## a shorted capacitor of polar (Pca21) HfO2 (001) between Ti-ended TiN(111) electrodes, 8 cation planes thick, rock-salt TiN strained to fit the film, abrupt single-domain model, polarization counted from cubic fluorite, with 1/2 O removed for each outermost cation at its top interface
LDA on r²SCAN+rVV10 geometries results
remark: not checked against measurements; electrons in the film probably pin an interface's barrier; such voltages were far off in lab checks, mostly with the wrong sign
built-in potential V_bi (n-type Schottky barrier at the top electrode minus that at the bottom, at D = 0): -0.28 V

## polar Pca2_1 HfO₂(111) slab between the (0001) faces of two ruthenium electrodes shorted together, 6 cation planes thick, hcp Ru strained to fit the film, abrupt single-domain model, polarization counted from cubic fluorite, with 1/2 O removed and 1/2 F added for each outermost cation at its top interface
r²SCAN+rVV10 results
remark: not checked against measurements; such voltages were far off in lab checks, mostly with the wrong sign
built-in potential V_bi (n-type Schottky barrier at the top electrode minus that at the bottom, at D = 0): -0.16 V

## Mo(110)/wz-Al₀.₆₇Sc₀.₃₃N(0001)/Mo(110) heterostructure under short-circuit conditions, 8 cation planes thick, ordered alloy with zigzag chains of the rarer cation, bcc Mo strained to fit the film, single domain, with Y in place of all the outermost cations at its top interface
LDA on r²SCAN+rVV10 geometries results
remark: not checked against measurements; an interface reacted; carriers spilled into the film in r2SCAN+rVV10, so barriers and fields reflect a pinned band edge, not the interface; such voltages were far off in lab checks, mostly with the wrong sign
built-in potential V_bi (n-type Schottky barrier at the top electrode minus that at the bottom, at D = 0): -0.54 V

## slab of Pca2_1 Hf₀.₅Zr₀.₅O₂(111) in contact on both sides with the (111) surface of short-circuited rhodium electrodes, 6 cation planes thick, ordered alloy, fcc Rh strained to fit the film, abrupt single-domain model, polarization counted from cubic fluorite, with 1/2 O added for each outermost cation at its top interface
r²SCAN+rVV10 results
remark: not checked against measurements; such voltages were far off in lab checks, mostly with the wrong sign
built-in potential V_bi (n-type Schottky barrier at the top electrode minus that at the bottom, at D = 0): 0.51 V

## polar Pca2_1 Hf₀.₅Zr₀.₅O₂(001) slab between the (110) faces of two molybdenum electrodes shorted together, 8 cation planes thick, ordered alloy, bcc Mo strained to fit the film, single domain, polarization counted from cubic fluorite, with In in place of all the outermost cations and 1/2 O removed for each outermost cation at its top interface
PBEsol on r²SCAN+rVV10 geometries results
remark: not checked against measurements; an interface reacted; such voltages were far off in lab checks, mostly with the wrong sign
built-in potential V_bi (n-type Schottky barrier at the top electrode minus that at the bottom, at D = 0): 1.45 V

## KNbO₃(001) thin-film capacitor (polar tetragonal P4mm phase) with Ru-terminated RuAl(001) electrodes at zero bias (short circuit), thickness 16 cation planes, NbO₂ at the lower interface and KO at the upper, CsCl-type RuAl electrodes at the film's in-plane lattice constant, abrupt interfaces, one domain
LDA on r²SCAN+rVV10 geometries results
remark: not checked against measurements; the electrode is strained by up to 5.8%; sensitive to the k-mesh; carriers spilled into the film in r2SCAN+rVV10, so barriers and fields reflect a pinned band edge, not the interface; such voltages were far off in lab checks, mostly with the wrong sign
built-in potential V_bi (n-type Schottky barrier at the top electrode minus that at the bottom, at D = 0): -0.13 V

## a shorted capacitor of polar (Pca21) Hf0.5Zr0.5O2 (001) on Ti-ended TiN(111) and under Mo(110), 8 cation planes thick, ordered alloy, rock-salt TiN and bcc Mo strained to fit the film, abrupt single-domain model, polarization counted from cubic fluorite
PBEsol on r²SCAN+rVV10 geometries results
remark: not checked against measurements; such voltages were far off in lab checks, mostly with the wrong sign
built-in potential V_bi (n-type Schottky barrier at the top electrode minus that at the bottom, at D = 0): 0.79 V

## Pt(111)/wz-Al₀.₆₇Sc₀.₃₃N(0001)/Pt(111) heterostructure under short-circuit conditions, 8 cation planes thick, ordered alloy with zigzag chains of the rarer cation, fcc Pt strained to fit the film, abrupt single-domain model, with Hf in place of all the outermost cations at its top interface
PBEsol on r²SCAN+rVV10 geometries results
remark: not checked against measurements; such voltages were far off in lab checks, mostly with the wrong sign
built-in potential V_bi (n-type Schottky barrier at the top electrode minus that at the bottom, at D = 0): -0.01 V

## wurtzite-type Al₀.₆₇Sc₀.₃₃N(0001) capacitor with Ti-terminated TiN(111) electrodes at zero bias, 8 cation planes thick, ordered alloy with zigzag chains of the rarer cation, rock-salt TiN strained to fit the film, single domain, with In in place of all the outermost cations at its top interface
PBEsol on r²SCAN+rVV10 geometries results
remark: not checked against measurements; the electrode is strained by up to 5.6%; an interface reacted; such voltages were far off in lab checks, mostly with the wrong sign
built-in potential V_bi (n-type Schottky barrier at the top electrode minus that at the bottom, at D = 0): 0.37 V

## polar Pca2_1 Hf₀.₅Zr₀.₅O₂(001) slab between the (110) faces of two tungsten electrodes shorted together, 8 cation planes thick, ordered alloy, bcc W strained to fit the film, abrupt single-domain model, polarization counted from cubic fluorite, with Zr in place of all the outermost cations at its top interface
PBEsol on r²SCAN+rVV10 geometries results
remark: not checked against measurements; such voltages were far off in lab checks, mostly with the wrong sign
built-in potential V_bi (n-type Schottky barrier at the top electrode minus that at the bottom, at D = 0): 0.05 V

## short-circuited TiN(111)/ZrO₂(001)/TiN(111) capacitor with a polar Pca2_1 film and Ti-terminated electrodes, 8 cation planes thick, rock-salt TiN strained to fit the film, abrupt single-domain model, polarization counted from cubic fluorite, with 1/2 F added for each outermost cation at its top interface
RPBE on r²SCAN+rVV10 geometries results
remark: not checked against measurements; a band edge is near the Fermi level in r2SCAN+rVV10, so carriers may spill into the film; electrons in the film probably pin an interface's barrier; such voltages were far off in lab checks, mostly with the wrong sign
built-in potential V_bi (n-type Schottky barrier at the top electrode minus that at the bottom, at D = 0): 0.23 V

## shorted capacitor of polar (Pca21) Hf0.5Zr0.5O2 (001) on Ti-ended TiN(111) and under RuAl(110), 8 cation planes thick, ordered alloy, rock-salt TiN and CsCl-type RuAl strained to fit the film, abrupt single-domain model, polarization counted from cubic fluorite
RPBE on r²SCAN+rVV10 geometries results
remark: not checked against measurements; such voltages were far off in lab checks, mostly with the wrong sign
built-in potential V_bi (n-type Schottky barrier at the top electrode minus that at the bottom, at D = 0): 0.94 V

## polar Pca2_1 ZrO₂(001) slab between the (110) faces of two molybdenum electrodes shorted together, 8 cation planes thick, bcc Mo strained to fit the film, abrupt single-domain model, polarization counted from cubic fluorite, with 1 O added for each outermost cation at its top interface
PBEsol on r²SCAN+rVV10 geometries results
remark: not checked against measurements; such voltages were far off in lab checks, mostly with the wrong sign
built-in potential V_bi (n-type Schottky barrier at the top electrode minus that at the bottom, at D = 0): 0.14 V

## Pt(111)/wz-AlN(0001)/Pt(111) heterostructure under short-circuit conditions, 8 cation planes thick, fcc Pt strained to fit the film, single domain, with 1/3 O added for each outermost cation at its top interface
PBEsol on r²SCAN+rVV10 geometries results
remark: not checked against measurements; an electrode reconstructed; an interface reacted; such voltages were far off in lab checks, mostly with the wrong sign
built-in potential V_bi (n-type Schottky barrier at the top electrode minus that at the bottom, at D = 0): -0.68 V